At the r2SCAN+rVV10 level, UTa2OS6Cl6 (space group P-1) shows a shear modulus of 8.3 GPa, a Young's modulus of 21.0 GPa, a Poisson ratio of 0.26, a density of 4.20 g/cm³, a hydrostatic bulk modulus of 13.9 GPa and a universal anisotropy index of 2.0.

According to r²SCAN, NbMn₃Ga₂C₂ (space group No. 156) has a shear modulus of 98.8 GPa, a Young's modulus of 242 GPa, a Poisson ratio of 0.23, a density of 7.10 g/cm³, a hydrostatic bulk modulus of 147 GPa and a universal anisotropy index of 0.05.

At the r²SCAN level, Mg₃Ni₂Sn (space group No. 227) shows a shear modulus of 43.6 GPa, a Young's modulus of 112 GPa, a Poisson ratio of 0.28, a density of 5.05 g/cm³, a hydrostatic bulk modulus of 85.0 GPa and a universal anisotropy index of 0.19.

According to r2SCAN+U, Cu3Mn4O12 (space group Im-3) has a shear modulus of 115 GPa, a Young's modulus of 294 GPa, a Poisson ratio of 0.27, a density of 5.55 g/cm³, a hydrostatic bulk modulus of 216 GPa and a universal anisotropy index of 0.08.

At the r²SCAN level, CaMgSnO₄ (space group No. 74) shows a shear modulus of 40.9 GPa, a Young's modulus of 111 GPa, a Poisson ratio of 0.36, a density of 4.48 g/cm³, a hydrostatic bulk modulus of 129 GPa and a universal anisotropy index of 2.1.

According to r²SCAN, LiBi₃O₄Br₂ (space group No. 38) has a shear modulus of 25.0 GPa, a Young's modulus of 63.9 GPa, a Poisson ratio of 0.28, a density of 7.42 g/cm³, a hydrostatic bulk modulus of 41.7 GPa and a universal anisotropy index of 2.3.

According to r²SCAN, Ta₂Fe₃Ir (space group No. 194) has a shear modulus of 86.9 GPa, a Young's modulus of 229 GPa, a Poisson ratio of 0.32, a density of 14.2 g/cm³, a hydrostatic bulk modulus of 210 GPa and a universal anisotropy index of 0.14.

According to r²SCAN, TiPd5Zn4 (space group P4/mmm) has a shear modulus of 59.4 GPa, a Young's modulus of 159 GPa, a Poisson ratio of 0.34, a density of 9.82 g/cm³, a hydrostatic bulk modulus of 162 GPa and a universal anisotropy index of 1.2.